La2Ni3ZnSn4 [P-4m2] by r²SCAN => ω_p 4.32 eV, √⟨v_F²⟩ 5.66 ×10⁵ m/s, resistivity–mean free path product (ρλ) 15.8 ×10⁻¹⁶ Ω m², lowest Drude plasma frequency 3.40 eV, largest principal plasma frequency 4.72 eV, product of bulk resistivity and mean free path (ρ_0λ) along the optimal axis 13.1 ×10⁻¹⁶ Ω m²
BaSi7N10 [Pc] by r2SCAN shifted to the HSE06 gap => 589 nm index of refraction with vibration direction nearly normal to (001) 2.00, RI at 589 nm (along b) 2.00, refractive index n at 8° from [100] (λ = 589 nm) 2.01
FrPdIO6 [P312] by r²SCAN => ΔE_hull 0.0 meV/atom, calculated density 5.65 g/cm^3, formation energy with SOC -0.698 eV atom⁻¹
BaCaNi3 [P3m1] by r2SCAN+rVV10 => imaginary part of the interband dielectric function at 3 eV 7.9, imaginary part of the interband dielectric function at 5 eV 3.3
Sr2Pd4Ga3Si [P-4m2] by r²SCAN (remark: metallic, and in good metals electrons carry most of the heat) => B/G ratio 4.04, longitudinal sound velocity 4.11 km s⁻¹, shear sound velocity 1.77 km s⁻¹, average sound speed v_avg 2.00 km s⁻¹, Debye temperature T_D 221 K, minimum lattice thermal conductivity κ_min 0.59 W m⁻¹ K⁻¹
Ba2InGa4Ge3 [P-4m2] by r²SCAN => minimum Ga–Ge interatomic distance 2.58 Å, minimum In–Ga interatomic distance 2.76 Å, minimum Ba–Ga interatomic distance 3.48 Å
LaMg3Ni [P2_1/m] by r²SCAN => modulus of elasticity in shear 17.4 GPa, elastic modulus (E) 46.4 GPa, ν 0.33, calculated density 3.96 g/cm^3, bulk modulus (K) 45.7 GPa, universal elastic anisotropy index 3.1
Fe2NiPtN [P4/mmm] by r²SCAN => logarithmic volume derivative of the magnetic moment 0.29, bulk modulus (K) 221 GPa